Calculated properties

Compound; Symmetry; System; Functional; Lowest optical phonon at the zone centre (negative if imaginary) [cm⁻¹]
AgBi3S6 (silver bismuth sulfide); P-1; uniaxially strained by +1.6% along [010]; PET-OMat-S (machine-learned potential); 27.84